crystal & space group & method & remark & formation enthalpy [eV/atom] & experimental value \\
\hline
Sn2Si3CGe4 & Cm & PBEsol & doubtful: it includes the strain energy of another functional's geometry & 0.24 & - \\
ZrCo$_{6}$Si$_{2}$Ge$_{4}$ & P-6m2, #187 & r²SCAN+rVV10 & doubtful: it includes the strain energy of another functional's geometry & -0.32 & - \\
ordered Hf$_{0.25}$Zr$_{0.75}$O$_{2}$ & P1, #1 & r²SCAN+D3(BJ)-ATM & - & -3.78 & - \\
Sb4SeS5 & Cm & PET-OMAD-S+D3(BJ) (machine-learned potential) & - & -0.35 & - \\
Ir$_{2}$PdNiSiGe$_{3}$ & Pm, #6 & PBEsol & - & -0.48 & - \\
KNa3Ga6 & I4mm & PBE & doubtful: it includes the strain energy of another functional's geometry & -0.08 & - \\
scandium tantalate & Cmc2$_{1}$, #36 & r2SCAN & doubtful: it includes the strain energy of another functional's geometry & -3.36 & - \\
GaAlN2 & P3m1 & PBEsol & - & -1.07 & - \\
Ti$_{3}$W$_{2}$Si$_{3}$ & P6$_{3}$/mcm, #193 & PBE & - & -0.57 & - \\
Pt$_{3}$Te$_{2}$ & I4/mmm, #139 & PBE+D3(BJ) & - & -0.06 & - \\
HfTiN$_{2}$Cl$_{2}$ & P2$_{1}$/m, #11 & r²SCAN+rVV10 & doubtful: it includes the strain energy of another functional's geometry & -2.05 & - \\
δ′-niobium nitride & - & optB88-vdW & doubtful: it includes the strain energy of another functional's geometry & -1.34 & NbN (phase not stated): formation enthalpy = -1.22 eV/atom (298 K) \\